crystal; case; functional; remark; shortest Y–O bond [Å]; max. Y-O bond distance [Å]; Y–O bond length to the adsorbate [Å]
hydroxylated bixbyite Y2O3(111) substrate with 3.1 × 10¹⁴ bridging OH groups/cm²; "surface Y atom (bonded to 5 O, and to O of the adsorbate; 1.5 Å below the adsorbate-free surface's top heavy atom) beside reacted HCOOH (split into CHO2 (on Y) and H (on O)), surface coverage 0.52 nm⁻²"; r2SCAN+rVV10; other products may be lower; 2.24; 2.35; 2.60